{"compound": "amorphous SiO2 surface bearing 4.1 OH groups per nm²", "system": "reaction O-H* + Ru(EtCp)2 → O-Ru(EtCp)* + EtCpH (Ru(EtCp)2 = bis(ethylcyclopentadienyl)ruthenium) at a full inhibitor layer of pivalic acid (bound by tBuCOOH + OH* → C5H9O2* + H2O; 2.8 per nm²), less one molecule per cell,, cell footprint 1.45 nm², gas pressure set to 10 Pa", "method": "transition-state theory on HSE06-D3(BJ)//r²SCAN+rVV10", "remark": "not checked against measurements; one patch of a glass that a learned potential made; the separated products may be too high; the slab has a lower form; with estimated vibrations", "decadic logarithm of the rate constant for release of the gaseous product from the surface in s⁻¹ at 250 °C": 9.8}
{"compound": "amorphous HfO2 with 6.7 OH per nm²", "system": "reaction [C2H4S2]H* + Hf(NMe2)4 → [C2H4S2]Hf(NMe2)3* + HNMe2 (Hf(NMe2)4 = tetrakis(dimethylamido)hafnium) at a full inhibitor layer of 1,2-ethanedithiol (bound by ethanedithiol + OH* → C2H5S2* + H2O; 3.3 per nm²), 1.19 nm² cell", "method": "r²SCAN+rVV10", "remark": "not checked against measurements; one patch of a glass that a learned potential made", "saddle-point energy relative to the isolated reactants [eV]": -0.59, "energy barrier with respect to the adsorbed state [eV]": 0.26, "ΔE_r for forming the adsorbed products from the non-interacting reactants [eV]": -1.71, "ΔE_r for non-interacting reactants going to non-interacting products [eV]": -0.90}
{"compound": "clean (100) surface of TiN", "system": "reaction Mo(CO)6 → Mo(CO)5* + CO* at a full inhibitor layer of methanethiol (bound by MeSH → CH3S* + ½ H2; 6.2 per nm²), cell footprint 1.78 nm², gas pressure set to 10 Pa", "method": "transition-state theory on rev-vdW-DF2//r²SCAN+rVV10", "remark": "not checked against measurements; from a constrained structure, not a true saddle; with estimated vibrations", "log10 k_fwd (k_fwd in s⁻¹, adsorbed reactant) at 250 °C": -23.2}